{"compound": "diffusion of the F interstitial or interstitialcy along the Σ3 (111)[1-10] symmetric tilt grain boundary in rock-salt TiN", "method": "RPBE", "remark": "not checked against measurements", "ΔE_seg (reference: same defect in bulk TiN, negative = segregation favored) [eV]": -1.89}